DFT results

Crystal, Space group, Method, Effective mass of electrons [mₑ]
MgHgTe2, Pmn21, LDA, 0.05
NbPtIn, "F-43m, #216", r2SCAN, 0.16